Calculated properties

With B3LYP-D4/C-PCM, we obtain for the second reaction intermediate of Sc-N bond breaking in the wet etching of ScN by aqueous HF2⁻ (cluster model ScCl2(H2O)-NHSc(OH)2(H2O)) (3 further explicit waters, etchant at 1 mol/L, a path on which the metal first binds the new group; at this point: with the bond whole and a new group other than water on the metal) a Sc–N(leaving group) distance of 2.226 Å.